Calculated properties

| Compound | Symmetry | Theory | Elastic stiffness coefficient c11 [GPa] | Elastic stiffness coefficient c12 [GPa] | Elastic stiffness coefficient c13 [GPa] | Elastic stiffness coefficient c33 [GPa] | Elastic stiffness coefficient c44 [GPa] |
|---|---|---|---|---|---|---|---|
| rhombohedral AgIn₃O₂ | R3̄m, rhombohedral | MACE-MPA-0 (machine-learned potential) | 37.29 | 42.28 | 36.92 | 34.30 | 1.29 |